Calculations on the SiH2CH3–H bond-breaking step SiH3CH3* → SiH2CH3* + H* on Si-terminated TaSi2(10-12) with 7.9 CH3O nm⁻² preadsorbed (lateral cell area: 1.53 nm²) with optB88-vdW//rev-vdW-DF2 (remark: the same calculation in rev-vdW-DF2 missed its lab check on clean surfaces' barriers; the layer has a lower arrangement that the search missed; the surface itself rearranges; counts from the reactant's rearranged layer; the top may be too high, as its layer is in a higher form than the reactant's; the search may have missed a lower arrangement of the layer; may include a further rebuilding of the surface; the barrier may be far too high, as the top wasn't joined to the reactant; any barrier to entering the layer is left out; no saddle, as the path falls straight to the products) yield an energy of the proposed path's top relative to the gas-phase reactant of 0.30 eV.
With rev-vdW-DF2, we obtain for Co(CO)4* → Co(CO)3* + CO* on CO-precovered (4.4 nm⁻²) Al/Co-terminated CoAl(110) (lateral cell area: 0.91 nm²) (remark: this method missed its lab check on clean surfaces' barriers; no saddle, as the path falls straight to the products) an energy of the proposed path's top relative to the gas-phase reactant of -3.35 eV.
Calculations on RhCl(PF3)2* → RhCl(PF3)* + PF3* on Rh(211) with rev-vdW-DF2 (remark: this method missed its lab check; it probably has a faster way to split; no saddle, as the path falls straight to the products) yield an energy of the proposed path's top relative to the gas-phase reactant of -4.03 eV.
With optB88-vdW//rev-vdW-DF2, we obtain for the decomposition of Al(CH3)2Cl* to Al(CH3)2* + Cl* over aluminum-terminated Al3Ta(110) with preadsorbed tantalum (17.9 atoms/nm²) (lateral cell area: 1.4 nm²) (remark: the same calculation in rev-vdW-DF2 missed its lab check on clean surfaces' barriers; no saddle was found on the path) an energy of the proposed path's top relative to the gas-phase reactant of -3.15 eV.